Relaxed structures from a DFT study of these cases:
- B on Si's site with added H near the interface of HfO2/SiO2 on Si0.75Ge0.25(001) strained to Si
- B on Si's site near the interface of HfO2/SiO2 on Si0.75Ge0.25(001) strained to Si

They can include metastable forms and reference structures, such as a clean host or a free molecule. Learned potentials proposed many of the starting structures, and made any amorphous part.

A periodic cell (BGe22H5Hf33O130Si99), relaxed in r2SCAN:
290
Lattice="10.8885 0 0 0 10.8885 0 1.0626 -0.3853 38.1647" pbc="T T T"
O 2.838 2.761 0.068
O 8.307 8.13 0.123
Si 4.042 3.859 0.239
Si 9.47 9.268 0.223
Si 1.589 1.747 0.337
Si 1.992 7.056 0.311
Si 4.062 9.385 0.301
Si 7.2 6.979 0.419
Si 7.495 1.8 0.504
Si 9.134 3.569 0.503
Si 0.237 8.134 1.521
Ge 2.818 0.054 1.559
Si 5.668 2.77 1.626
Ge 5.582 8.176 1.649
Si 8.503 0.047 1.654
Si 3.061 5.501 1.656
Ge 0.062 2.751 1.777
Ge 8.296 5.388 1.752
Si 4.285 1.372 2.959
Ge 1.55 4.204 3.019
Si 9.8 6.786 2.985
Si 1.513 9.52 2.993
Ge 7.012 9.607 2.994
Si 4.329 6.8 3.131
Si 9.76 1.29 3.191
Si 6.908 4.088 3.155
Si 5.604 0.037 4.397
Ge 2.925 2.731 4.384
Si 8.339 2.71 4.449
Si 2.905 8.195 4.393
Ge 8.394 8.154 4.376
Si 0.194 5.502 4.458
Si 5.644 5.468 4.541
Si 0.249 10.84 4.494
Si 1.58 1.362 5.833
Si 6.968 1.364 5.778
Si 4.251 4.099 5.814
Si 9.727 4.092 5.807
Si 1.559 6.848 5.78
Si 4.278 9.544 5.796
Si 9.733 9.515 5.801
Si 7.035 6.825 5.857
Si 2.959 0.037 7.198
Ge 8.345 -0.002 7.163
Si 0.202 2.729 7.191
Ge 5.605 2.711 7.176
Ge 2.896 5.475 7.191
Si 8.406 5.467 7.207
Ge 11.062 8.143 7.198
Si 5.647 8.192 7.199
Si 4.286 1.365 8.623
Si 9.726 1.364 8.555
Si 1.536 4.1 8.587
Ge 6.99 4.114 8.576
Si 4.304 6.812 8.578
Si 9.726 6.794 8.638
Si 6.999 9.538 8.597
Ge 1.561 9.559 8.575
Si 11.026 -0.004 9.941
Si 2.945 2.791 9.941
Si 5.683 0.027 9.982
Ge 8.349 2.688 9.984
Si 11.099 5.445 10.001
Si 5.619 5.462 9.98
Ge 2.947 8.162 9.993
Si 8.352 8.179 9.972
Si 1.544 1.388 11.165
Si 9.686 4.109 11.318
Si 6.975 6.827 11.316
Si 4.364 9.54 11.324
Si 4.302 4.109 11.408
Si 1.575 6.791 11.4
Si 9.686 9.537 11.385
Si 6.987 1.351 11.454
Ge 2.946 0.088 12.535
Ge 11.048 2.658 12.576
Ge 8.29 5.443 12.723
Si 11.076 8.17 12.725
Si 8.324 -0.038 12.838
Si 5.678 2.772 12.835
Si 3.028 5.55 12.795
Ge 5.649 8.152 12.791
Ge 1.561 4.075 13.916
Si 1.647 9.568 13.915
Si 4.285 1.321 14.087
Si 9.737 1.336 14.095
Si 9.693 6.826 14.095
Si 6.876 4.247 14.281
Si 4.394 6.801 14.337
Ge 7.004 9.493 14.374
Si 2.63 2.477 15.235
Si 10.889 5.204 15.246
Si 0.528 0.176 15.312
Si 8.641 3.022 15.307
Si 3.273 8.698 15.375
Si 5.025 10.398 15.419
B 5.89 5.8 15.51
Si 8.136 7.735 15.631
O 1.556 1.366 15.786
O 9.796 4.095 15.843
O 6.957 6.664 15.957
H 0.756 5.828 16.358
O 3.095 3.251 16.602
O 8.124 2.215 16.659
O 5.186 5.333 16.715
O 11.157 10.241 16.724
H 5.269 -0.05 16.827
O 2.452 8.625 16.853
O 8.812 8.006 17.136
Si 1.251 9.354 17.675
Si 2.594 3.371 18.121
Si 5.283 4.577 18.076
Si 7.879 2.68 18.169
O 6.491 3.54 18.192
O 1.079 3.976 18.242
O 10.001 5.891 18.206
Si 9.753 7.489 18.346
O 11.172 8.256 18.392
O 9.242 3.426 18.681
O 2.699 1.931 18.826
O 3.848 4.257 18.752
Si 10.506 4.468 18.807
O 1.934 10.268 18.839
H 6.577 6.291 18.946
O 7.469 1.451 19.114
O 5.957 5.653 19.339
Si 2.045 0.747 19.691
O 8.944 7.728 19.785
O 11.43 1.272 20.056
O 6.634 10.061 20.175
Si 7.516 0.534 20.424
O 10.739 4.708 20.388
O 9.104 0.233 20.639
Si 6.4 5.181 20.987
O 2.893 0.541 21.053
Si 10.371 1.025 21.221
O 7.823 4.503 21.157
Si 9.169 7.99 21.372
O 5.22 4.192 21.46
Hf 5.962 8.837 21.534
O 6.384 6.672 21.591
O 10.342 8.941 21.749
O 7.045 1.21 21.81
O 3.207 5.772 21.786
Hf 9.726 4.461 21.982
O 4.107 8.23 21.957
O 10.012 2.413 22.065
O 9.285 6.566 22.21
O 7.841 8.565 22.234
O 2.847 3.132 22.293
Si 3.847 4.38 22.298
O 1.515 7.697 22.317
O 11.024 0.275 22.506
Si 2.988 7.203 22.503
O 5.306 10.327 22.759
Hf 3.153 1.021 22.941
O 11.282 4.807 23.297
Hf 0.666 9.235 23.29
Hf 7.591 6.679 23.504
O 2.565 9.947 23.471
Hf 6.56 0.863 23.709
O 4.893 1.983 23.758
O 1.587 1.81 23.881
O 6.457 5.032 23.9
O 3.83 4.622 23.952
Hf 10.426 1.542 24.12
O 8.847 4.883 24.109
O 5.86 7.649 24.13
O 8.394 1.997 24.161
O 3.343 7.231 24.18
Hf 1.846 3.82 24.322
Hf 4.403 9.225 24.325
O 11.453 7.826 24.828
Hf 10.429 6.026 24.902
O 8.74 7.47 24.945
O 10.621 10.605 24.897
O 6.226 10.147 25.047
Hf 7.487 3.625 25.145
Hf 5.026 5.932 25.095
O 3.723 0.329 25.228
O 10.998 3.079 25.409
O 1.385 5.478 25.613
O 6.574 1.674 25.713
Hf 4.54 2.2 25.903
O 2.716 3.017 26.042
O 5.576 4.027 26.023
Hf 2.15 7.315 26.168
O 3.712 8.769 26.212
O 6.703 6.272 26.424
O 3.763 6.022 26.636
O 8.598 9.773 26.689
O 9.791 5.998 26.768
Hf 6.808 -0.247 26.923
Hf 8.296 7.594 26.947
O 1.455 0.78 27.002
O 7.984 3.759 27.038
O 1.274 9.121 27.032
Hf 10.516 10.426 26.954
Hf 3.008 10.471 27.089
O 9.923 1.46 27.187
Hf 0.93 2.718 27.317
O 4.694 0.869 27.516
O 6.493 8.804 27.709
Hf 6.503 4.92 28.013
O 1.949 6.903 28.221
O 9.962 7.943 28.186
O 7.268 1.132 28.347
O 10.382 3.92 28.352
Hf 8.867 2.502 28.532
O 4.912 3.641 28.537
O 2.241 3.783 28.467
Hf 3.372 5.466 28.636
O 8.004 6.181 28.68
Hf 9.94 5.854 28.921
O 5.22 6.376 28.98
O 2.758 9.728 29.041
O 10.613 10.334 29.029
Hf 0.824 8.51 29.145
Hf 5.6 1.883 29.358
O 0.915 1.869 29.493
O 7.29 3.482 29.545
Hf 5.76 8.315 29.546
O 5.417 10.478 29.811
O 3.729 1.51 30.04
O 11.071 6.925 30.264
O 9.271 1.89 30.419
Hf 2.348 2.964 30.358
O 2.923 5.098 30.523
O 7.372 8.185 30.526
Hf 10.891 0.49 30.745
Hf 3.622 10.366 30.686
O 9.526 4.678 30.883
O 4.399 8.465 31.038
O 0.886 9.358 31.048
O 5.834 2.525 31.382
Hf 7.916 3.251 31.551
O 1.939 0.857 31.746
O 1.041 3.697 31.791
Si 10.562 4.507 32.107
Si 7.7 8.397 32.096
O 3.482 3.371 32.23
O 7.063 4.934 32.224
Hf 11.153 7.87 32.32
O 9.866 0.104 32.428
O 2.384 7.21 32.408
O 9.162 7.835 32.354
O 7.455 9.949 32.451
Hf 2.504 5.182 32.617
Si 4.821 2.601 32.669
O 7.782 1.701 32.762
O 11.223 5.812 32.778
O 3.198 9.834 32.844
O 6.487 7.59 32.914
O 4.257 1.104 33.006
Si 8.39 0.247 33.073
Si 2.738 0.474 33.139
O 4.712 5.941 33.088
Hf 4.041 7.946 33.127
O 9.737 3.584 33.196
Si 6.362 5.935 33.249
O 5.428 3.313 34.001
O 11.177 8.725 34.098
O 1.915 0.778 34.454
O 2.432 5.188 34.57
O 8.241 0.062 34.691
O 7.169 5.833 34.659
Si 9.962 3.427 34.869
O 3.399 7.595 34.969
O 11.492 2.878 35.192
O 8.767 2.498 35.391
O 9.622 4.909 35.4
O 9.242 7.462 35.391
O 3.473 2.538 35.463
Si 5.1 2.792 35.537
Si 10.739 8.132 35.534
Si 1.941 1.957 35.586
Si 8.474 6.053 35.622
Si 2.424 6.432 35.608
Si 7.789 1.232 35.715
O 6.176 1.555 35.654
O 11.802 6.959 35.861
O 5.434 3.782 36.787
O 10.809 9.197 36.783
O 1.847 1.267 37.042
O 2.829 5.86 37.071
O 7.865 5.969 37.12
O 8.118 0.771 37.213
H 10.68 3.611 37.339
H 5.778 9.573 37.257
O 4.012 7.902 37.976

A periodic cell (BGe22H5Hf33O130Si99), relaxed in HSE06:
290
Lattice="10.8885 0 0 0 10.8885 0 1.0626 -0.3853 38.1647" pbc="T T T"
O 2.854 2.723 0.111
Si 4.053 3.822 0.248
O 8.324 8.098 0.165
Si 9.485 9.234 0.227
Si 1.604 1.71 0.344
Si 2.006 7.03 0.305
Si 4.079 9.355 0.305
Si 7.211 6.951 0.424
Si 7.502 1.764 0.51
Si 9.14 3.525 0.516
Si 0.253 8.099 1.519
Ge 2.832 0.018 1.564
Si 5.68 2.732 1.632
Si 8.516 0.011 1.653
Si 3.072 5.47 1.651
Ge 5.592 8.142 1.656
Ge 0.07 2.71 1.784
Ge 8.305 5.349 1.753
Si 4.302 1.332 2.957
Ge 1.563 4.17 3.01
Si 9.818 6.745 2.975
Si 1.527 9.478 2.989
Ge 7.027 9.572 2.991
Si 4.341 6.758 3.13
Si 9.771 1.246 3.192
Si 6.921 4.045 3.152
Si 5.617 -0.003 4.39
Ge 2.937 2.692 4.37
Si 8.353 2.668 4.44
Si 0.205 5.462 4.449
Ge 8.41 8.111 4.361
Si 2.917 8.155 4.384
Si 5.658 5.421 4.53
Si 0.265 10.795 4.486
Si 1.598 1.318 5.816
Si 6.982 1.322 5.763
Si 9.743 4.046 5.793
Si 4.265 4.057 5.797
Si 1.571 6.807 5.766
Si 7.054 6.774 5.837
Si 4.292 9.5 5.782
Si 9.749 9.469 5.785
Ge 8.361 -0.049 7.139
Si 2.973 -0.007 7.181
Si 0.22 2.682 7.168
Ge 5.617 2.667 7.155
Ge 2.91 5.433 7.168
Si 8.428 5.423 7.191
Si 5.659 8.131 7.167
Ge 11.075 8.098 7.185
Si 9.748 1.314 8.524
Ge 7.004 4.071 8.549
Si 7.019 9.462 8.549
Si 4.303 1.318 8.602
Si 1.556 4.053 8.556
Si 9.748 6.743 8.627
Si 4.314 6.77 8.557
Ge 1.578 9.514 8.558
Si 5.695 -0.066 9.914
Si 11.039 -0.053 9.918
Ge 8.37 2.641 9.94
Si 2.958 2.75 9.912
Si 5.63 5.418 9.948
Si 8.365 8.127 9.948
Si 11.14 5.399 9.978
Ge 2.959 8.117 9.982
Si 1.557 1.345 11.128
Si 7.025 1.229 11.346
Si 9.719 4.061 11.267
Si 6.969 6.789 11.288
Si 4.379 9.499 11.304
Si 4.319 4.068 11.375
Si 1.604 6.741 11.403
Si 9.709 9.474 11.359
Ge 2.955 0.052 12.507
Ge 11.068 2.616 12.539
Si 5.671 2.595 12.669
Ge 8.336 5.423 12.65
Si 11.076 8.106 12.719
Si 8.356 -0.09 12.797
Si 3.062 5.501 12.808
Ge 5.676 8.131 12.781
Ge 1.56 4.043 13.882
Si 1.634 9.544 13.876
Si 7.074 3.901 13.993
Si 4.286 1.295 14.058
Si 9.795 1.254 14.056
Si 9.67 6.781 14.103
Si 4.328 6.897 14.344
Ge 7.019 9.49 14.346
H 6.094 4.614 14.855
Si 2.646 2.478 15.221
Si 10.889 5.16 15.223
Si 0.566 0.145 15.285
Si 8.73 2.875 15.311
Si 3.239 8.76 15.364
Si 5.041 10.399 15.394
Si 8.144 7.769 15.643
O 1.6 1.331 15.726
O 9.805 4.033 15.78
B 5.612 6.313 15.868
O 6.899 6.745 15.967
H 0.763 5.775 16.327
O 3.068 3.285 16.564
O 8.138 2.172 16.662
O 11.172 10.247 16.697
H 5.302 -0.047 16.794
O 2.463 8.671 16.844
O 5.039 5.687 16.927
O 8.842 8.031 17.113
Si 1.256 9.384 17.683
O 6.479 3.705 17.892
Si 7.811 2.797 18.119
Si 2.6 3.405 18.105
O 1.071 3.995 18.223
Si 5.311 4.772 18.234
O 10.047 5.927 18.154
Si 9.763 7.507 18.35
O 11.18 8.282 18.37
O 9.201 3.507 18.607
O 3.841 4.268 18.729
O 2.683 1.945 18.769
Si 10.498 4.5 18.79
O 1.928 10.305 18.834
O 7.328 1.662 19.151
O 5.946 5.611 19.46
Si 2.047 0.792 19.685
O 8.985 7.751 19.78
O 11.44 1.314 20.059
O 6.629 10.159 20.123
Si 7.477 0.646 20.392
O 10.7 4.725 20.364
O 9.08 0.366 20.527
O 2.906 0.6 21.033
Si 6.364 5.229 20.976
Si 10.348 1.082 21.198
O 7.804 4.578 21.257
Si 9.178 8.016 21.371
Hf 5.983 8.856 21.442
O 5.258 4.202 21.598
O 6.354 6.704 21.671
O 10.346 8.975 21.731
O 7.05 1.259 21.813
O 3.231 5.8 21.825
Hf 9.697 4.502 21.983
O 4.146 8.269 22.046
O 10.004 2.456 22.06
O 9.301 6.614 22.234
O 7.834 8.603 22.181
O 2.839 3.184 22.335
O 1.547 7.749 22.295
Si 3.868 4.411 22.357
O 10.962 0.303 22.483
Si 3.004 7.23 22.526
O 5.395 10.299 22.737
Hf 3.124 1.068 22.939
O 11.261 4.842 23.305
Hf 0.673 9.27 23.271
O 2.566 9.996 23.44
Hf 7.555 6.669 23.485
Hf 6.561 0.881 23.697
O 4.875 1.973 23.746
O 1.555 1.845 23.857
O 3.817 4.644 24.009
O 6.452 5.043 23.985
Hf 10.409 1.571 24.105
O 8.835 4.897 24.106
O 8.384 2.016 24.17
O 3.329 7.249 24.199
O 5.863 7.638 24.22
Hf 1.823 3.856 24.329
Hf 4.425 9.223 24.283
O 11.443 7.859 24.804
O 10.624 -0.249 24.89
Hf 10.405 6.064 24.884
O 8.707 7.469 24.944
O 6.204 10.18 25.054
O 3.696 0.356 25.225
Hf 7.481 3.641 25.177
Hf 5.025 5.947 25.153
O 10.99 3.09 25.413
O 1.356 5.513 25.61
O 6.558 1.702 25.697
Hf 4.522 2.211 25.876
O 2.695 3.028 26.04
O 5.565 4.034 26.089
Hf 2.136 7.342 26.161
O 3.692 8.798 26.182
O 6.685 6.283 26.493
O 3.733 6.052 26.666
O 8.595 9.786 26.683
O 9.771 6.018 26.763
Hf 6.809 -0.231 26.918
Hf 8.284 7.598 26.945
Hf 10.514 10.449 26.943
O 1.445 0.792 27.015
O 1.263 9.137 27.03
O 7.969 3.77 27.073
Hf 3.005 10.488 27.072
O 9.918 1.476 27.2
Hf 0.921 2.729 27.312
O 4.68 0.906 27.509
O 6.494 8.834 27.723
Hf 6.495 4.93 28.06
O 1.922 6.916 28.222
O 9.955 7.946 28.188
O 7.25 1.151 28.344
O 10.373 3.928 28.359
Hf 8.86 2.512 28.541
O 2.231 3.796 28.472
O 4.897 3.682 28.623
Hf 3.356 5.486 28.646
O 8.01 6.183 28.709
Hf 9.942 5.871 28.906
O 5.199 6.405 29.003
O 2.757 9.728 29.032
O 10.612 10.342 29.025
Hf 0.814 8.522 29.135
Hf 5.586 1.891 29.364
O 0.911 1.88 29.519
O 7.286 3.475 29.573
Hf 5.758 8.341 29.553
O 5.394 10.487 29.807
O 3.721 1.513 30.057
O 11.053 6.943 30.271
O 9.256 1.876 30.426
Hf 2.35 2.979 30.356
O 2.883 5.112 30.531
O 7.367 8.213 30.539
Hf 10.884 0.493 30.739
Hf 3.6 10.37 30.683
O 9.535 4.646 30.922
O 0.889 9.361 31.043
O 4.404 8.486 31.058
O 5.849 2.493 31.407
Hf 7.922 3.24 31.562
O 1.938 0.844 31.76
O 1.061 3.687 31.822
Si 10.579 4.49 32.133
Si 7.707 8.408 32.103
O 3.509 3.392 32.216
O 7.068 4.921 32.251
Hf 11.154 7.865 32.304
O 9.874 0.097 32.432
O 2.393 7.214 32.422
O 9.166 7.849 32.36
O 7.46 9.954 32.477
Hf 2.512 5.187 32.614
Si 4.823 2.597 32.675
O 7.812 1.706 32.797
O 11.237 5.81 32.774
O 6.505 7.59 32.923
O 3.207 9.838 32.861
O 4.24 1.118 33.035
Si 8.408 0.245 33.084
Si 2.734 0.471 33.149
O 4.73 5.953 33.103
Hf 4.05 7.952 33.127
O 9.779 3.575 33.243
Si 6.377 5.94 33.257
O 5.421 3.299 34.018
O 11.181 8.698 34.105
O 1.913 0.774 34.466
O 2.442 5.188 34.574
O 8.267 0.051 34.705
O 7.184 5.837 34.67
Si 9.986 3.414 34.902
O 3.418 7.595 34.982
O 11.512 2.868 35.249
O 8.801 2.476 35.432
O 9.626 4.886 35.445
O 9.263 7.439 35.419
O 3.487 2.508 35.503
Si 5.111 2.765 35.544
Si 10.758 8.111 35.537
Si 1.955 1.934 35.606
Si 8.484 6.038 35.633
Si 2.446 6.43 35.603
Si 7.81 1.217 35.722
O 6.2 1.544 35.662
O 11.829 6.956 35.886
O 5.444 3.741 36.808
O 10.815 9.169 36.798
O 1.869 1.227 37.058
O 2.849 5.846 37.069
O 7.865 5.961 37.13
O 8.118 0.747 37.225
H 5.799 9.542 37.266
H 10.692 3.571 37.36
O 4.025 7.879 37.996

A periodic cell (BGe22H5Hf33O130Si99, charge -2), relaxed in HSE06:
290
Lattice="10.8885 0 0 0 10.8885 0 1.0626 -0.3853 38.1647" pbc="T T T"
O 2.842 2.764 0.073
O 8.317 8.135 0.118
Si 4.044 3.86 0.246
Si 9.477 9.272 0.221
Si 1.998 7.073 0.313
Si 4.061 9.398 0.297
Si 1.599 1.747 0.35
Si 7.205 6.993 0.418
Si 7.491 1.803 0.521
Si 9.125 3.567 0.513
Si 0.242 8.144 1.521
Ge 2.825 0.06 1.568
Si 5.667 2.778 1.635
Si 3.066 5.513 1.649
Ge 5.584 8.191 1.641
Si 8.509 0.049 1.652
Ge 0.063 2.759 1.775
Ge 8.297 5.397 1.751
Si 4.288 1.381 2.964
Ge 1.552 4.219 3.01
Si 9.805 6.796 2.98
Si 1.513 9.528 2.994
Ge 7.014 9.618 2.991
Si 4.335 6.812 3.122
Si 9.761 1.296 3.187
Si 6.907 4.1 3.154
Si 5.607 0.048 4.392
Ge 2.924 2.745 4.376
Si 8.341 2.72 4.438
Si 0.197 5.514 4.449
Si 2.911 8.206 4.382
Ge 8.396 8.162 4.368
Si 0.251 -0.037 4.489
Si 5.646 5.484 4.532
Si 1.579 1.376 5.824
Si 6.967 1.379 5.764
Si 4.249 4.12 5.797
Si 9.727 4.104 5.793
Si 1.564 6.862 5.763
Si 9.733 9.527 5.79
Si 4.279 9.556 5.787
Si 7.036 6.837 5.851
Ge 8.343 0.012 7.147
Si 2.96 0.054 7.184
Si 0.201 2.744 7.177
Ge 5.601 2.732 7.154
Ge 2.898 5.493 7.177
Si 8.411 5.479 7.193
Si 5.647 8.205 7.188
Ge 11.067 8.154 7.179
Si 9.724 1.379 8.536
Si 4.282 1.39 8.603
Si 1.533 4.117 8.568
Ge 6.986 4.131 8.555
Si 4.305 6.828 8.566
Si 9.73 6.809 8.619
Ge 1.565 9.57 8.556
Si 6.996 9.554 8.581
Si 5.667 0.043 9.949
Si 11.022 0.006 9.913
Si 2.941 2.815 9.923
Si 8.348 8.187 9.945
Ge 8.342 2.702 9.962
Si 5.631 5.489 9.959
Si 11.105 5.464 9.981
Ge 2.961 8.194 9.982
Si 1.535 1.399 11.133
Si 9.678 4.132 11.286
Si 6.942 6.891 11.296
Si 4.415 9.535 11.315
Si 6.976 1.355 11.42
Si 4.301 4.143 11.38
Si 1.587 6.809 11.377
Si 9.679 9.549 11.355
Ge 2.954 0.089 12.48
Ge 11.01 2.647 12.54
Ge 8.271 5.482 12.666
Si 11.075 8.184 12.691
Si 8.293 -0.051 12.805
Si 5.669 2.784 12.787
Si 3.033 5.576 12.775
Ge 5.493 8.013 12.832
Ge 1.54 4.072 13.831
Si 1.659 9.576 13.876
Si 4.274 1.331 14.038
Si 9.693 1.332 14.061
Si 9.685 6.844 14.053
Si 6.855 4.277 14.21
Ge 6.959 9.441 14.272
Si 4.058 6.525 14.752
Si 2.612 2.49 15.177
Si 8.597 3.048 15.248
Si 10.872 5.198 15.175
Si 0.511 0.188 15.25
Si 5.027 10.398 15.345
Si 3.271 8.713 15.362
B 5.89 5.768 15.556
Si 8.119 7.753 15.591
O 1.534 1.377 15.709
H 3.061 5.845 15.685
O 9.763 4.106 15.762
O 6.945 6.69 15.838
H 0.718 5.799 16.308
O 3.075 3.24 16.547
O 8.047 2.312 16.621
H 5.283 -0.035 16.747
O 11.123 10.288 16.68
O 5.422 5.197 16.79
O 2.441 8.733 16.84
O 8.798 7.994 17.11
Si 1.213 9.408 17.636
Si 2.631 3.41 18.07
Si 7.894 2.692 18.164
O 1.109 4.01 18.222
Si 5.394 4.632 18.242
O 10.041 5.912 18.204
Si 9.744 7.498 18.317
O 11.147 8.298 18.343
O 6.494 3.45 18.416
O 9.278 3.436 18.636
O 3.864 4.263 18.716
O 2.686 1.959 18.778
Si 10.533 4.479 18.773
O 1.868 10.308 18.831
O 7.659 1.361 19.043
O 5.93 5.631 19.438
Si 2.029 0.795 19.643
O 9.011 7.743 19.8
O 11.424 1.322 20.052
O 6.698 10.042 20.13
Si 7.571 0.511 20.383
O 10.736 4.683 20.37
O 9.137 0.197 20.733
Si 6.37 5.178 20.92
O 2.888 0.581 21.004
Si 10.406 1.025 21.232
O 7.815 4.544 21.257
Si 9.197 7.969 21.383
Hf 6.008 8.75 21.41
O 5.27 4.153 21.578
O 7.038 1.222 21.736
O 6.353 6.628 21.682
O 3.238 5.756 21.835
O 10.333 8.935 21.834
Hf 9.715 4.454 21.949
O 10.033 2.397 22.095
O 4.164 8.221 22.081
O 9.33 6.556 22.242
O 7.837 8.515 22.202
O 2.831 3.154 22.322
Si 3.882 4.362 22.336
O 1.563 7.71 22.314
O 11.12 0.288 22.495
Si 3.016 7.181 22.538
O 5.461 10.211 22.71
Hf 3.094 1.037 22.89
O 11.27 4.802 23.309
Hf 0.71 9.239 23.294
O 2.617 9.959 23.444
Hf 7.568 6.594 23.465
Hf 6.571 0.841 23.623
O 4.865 1.898 23.697
O 1.588 1.833 23.904
O 3.844 4.579 24.001
O 6.46 4.975 23.998
Hf 10.439 1.548 24.106
O 8.846 4.848 24.118
O 8.4 1.958 24.158
O 3.341 7.189 24.212
O 5.879 7.573 24.228
Hf 1.84 3.837 24.328
Hf 4.463 9.173 24.259
O 11.459 7.829 24.825
Hf 10.416 6.031 24.87
O 8.713 7.423 24.934
O 10.642 10.611 24.891
O 6.215 10.151 25.032
Hf 7.497 3.587 25.172
Hf 5.036 5.896 25.153
O 3.704 0.326 25.251
O 10.995 3.063 25.422
O 1.365 5.483 25.613
O 6.555 1.669 25.656
Hf 4.522 2.171 25.835
O 2.708 3.012 26.056
O 5.58 3.993 26.112
Hf 2.155 7.312 26.164
O 3.705 8.766 26.173
O 6.69 6.262 26.5
O 3.747 6.013 26.671
O 8.609 9.757 26.668
O 9.782 5.995 26.757
Hf 6.83 -0.242 26.882
Hf 8.298 7.567 26.925
Hf 10.529 10.419 26.941
O 1.457 0.766 27.023
O 1.283 9.117 27.033
O 7.982 3.742 27.071
Hf 3.025 10.463 27.063
O 9.927 1.445 27.2
Hf 0.939 2.706 27.31
O 4.689 0.912 27.508
O 6.492 8.838 27.713
Hf 6.507 4.908 28.056
O 1.94 6.897 28.226
O 9.974 7.93 28.172
O 7.255 1.137 28.324
O 10.384 3.906 28.355
Hf 8.872 2.489 28.533
O 2.233 3.785 28.48
O 4.9 3.695 28.657
Hf 3.38 5.464 28.654
O 8.026 6.162 28.704
Hf 9.958 5.853 28.893
O 5.215 6.405 29.006
O 2.776 9.707 29.038
O 10.62 10.322 29.026
Hf 0.83 8.503 29.132
Hf 5.589 1.875 29.352
O 0.918 1.863 29.522
Hf 5.763 8.342 29.541
O 7.296 3.452 29.566
O 5.404 10.494 29.816
O 3.723 1.506 30.053
O 11.061 6.928 30.264
O 9.263 1.857 30.422
Hf 2.354 2.969 30.359
O 2.885 5.104 30.537
O 7.376 8.221 30.523
Hf 10.89 0.477 30.738
Hf 3.607 10.367 30.685
O 9.543 4.633 30.911
O 0.897 9.348 31.041
O 4.417 8.485 31.055
O 5.851 2.487 31.401
Hf 7.926 3.23 31.554
O 1.944 0.833 31.758
O 1.063 3.674 31.825
Si 10.581 4.481 32.127
Si 7.715 8.401 32.09
O 3.51 3.381 32.217
O 7.072 4.914 32.236
O 9.172 7.835 32.34
Hf 11.162 7.856 32.303
O 9.88 0.091 32.434
O 2.398 7.205 32.415
O 7.472 9.942 32.481
Hf 2.515 5.178 32.62
Si 4.829 2.591 32.672
O 7.813 1.694 32.782
O 11.241 5.8 32.768
O 6.511 7.581 32.903
O 3.211 9.831 32.859
O 4.248 1.108 33.025
Si 8.413 0.24 33.089
O 4.736 5.946 33.096
Hf 4.056 7.944 33.121
Si 2.74 0.465 33.15
O 9.772 3.574 33.234
Si 6.384 5.932 33.247
O 5.427 3.3 34.008
O 11.177 8.71 34.088
O 1.917 0.776 34.461
O 2.45 5.2 34.575
O 8.263 0.06 34.707
O 7.191 5.838 34.655
Si 9.983 3.421 34.899
O 3.422 7.603 34.969
O 11.511 2.872 35.225
O 8.791 2.487 35.411
O 9.627 4.899 35.425
O 9.263 7.451 35.39
O 3.484 2.519 35.473
Si 5.109 2.779 35.543
Si 10.754 8.131 35.529
Si 1.955 1.942 35.602
Si 8.486 6.052 35.63
Si 2.446 6.445 35.606
Si 7.804 1.228 35.727
O 6.194 1.551 35.651
O 11.825 6.97 35.856
O 5.442 3.765 36.79
O 10.816 9.193 36.777
O 1.869 1.245 37.05
O 2.841 5.878 37.071
O 7.866 5.986 37.117
O 8.114 0.776 37.227
H 5.766 9.586 37.247
H 10.657 3.596 37.341
O 4.008 7.921 37.974
